Simulation summary

compound	symmetry	case	method	median free path (heat carriers) [nm]	median speed (heat carriers) [km/s]	median lifetime (heat carriers) [ps]
NiTeO4	Imma	at 300 kelvin	r2SCAN+U	55	3.2	18
SrSc4Si5O17	P21/m	at 600 kelvin	r2SCAN	15	3.3	4.0
MgCdTe2	Pmc21	at 300 kelvin	r2SCAN+rVV10	96	1.5	56
Y4GeTe4	C2/m	at 600 kelvin	r2SCAN+rVV10	22	1.9	11